Calculated properties

- Ba3Ir2Ga4 (C2/m): r2SCAN Ba 5p orbital occupancy per atom 5.9, occupied Ba 5p band centre relative to EF -13.78 eV, Ir 5d orbital occupancy per atom 8.2, occupied Ir 5d band centre relative to EF -2.40 eV, Ga 4s orbital occupancy per atom 1.4, occupied Ga 4s band centre relative to EF -6.10 eV